Q: What does DFT-r2SCAN give for the (0001) surface of Fe3Si (P63/mmc) (8.1 Å film) (remark: doubtful)?
A: The orbital moment m_orb of the most strongly magnetic element is 0.047 μB.

Task: estimate the rVV10 result for trigonal MnSeTe (P3m1).
Answer: orbital moment m_orb of the most strongly magnetic element 0.054 μB

Q: What does r2SCAN+rVV10 give for a 2D sheet of trigonal Ta2NiS4 (P-3m1) (1 layer thick) (remark: doubtful)?
A: The orbital moment m_orb of the most strongly magnetic element is 0.055 μB.

Task: estimate the DFT-r2SCAN result for orthorhombic NbCo2Ni2Ag (Imm2) (remark: doubtful).
Answer: orbital moment m_orb of the most strongly magnetic element 0.077 μB and enthalpy of mixing ΔH_mix from the F-43m end members NbCo4Ag and NbNi4Ag 32.28 meV per atom

Q: What does DFT-r2SCAN give for MgNi3 (P63/mmc) (remark: doubtful)?
A: The orbital moment m_orb of the most strongly magnetic element is 0.037 μB.

Q: What does DFT-r2SCAN give for the hexagonal CrAl3 (0001) surface (P63/mmc) (film 4.5 angstroms in thickness) (remark: doubtful)?
A: The orbital moment m_orb of the most strongly magnetic element is -0.006 μB.

Q: What does DFT-PBEsol give for tetragonal ScMnFe2C (P4/mmm)?
A: The orbital moment m_orb of the most strongly magnetic element is 0.041 μB.

Task: estimate the DFT-r2SCAN result for cubic MnCo2Zn (Fm-3m) (remark: doubtful).
Answer: orbital moment m_orb of the most strongly magnetic element 0.007 μB

Task: estimate the DFT (LDA) result for cubic TaFe (Pm-3m).
Answer: orbital moment m_orb of the most strongly magnetic element 0.040 μB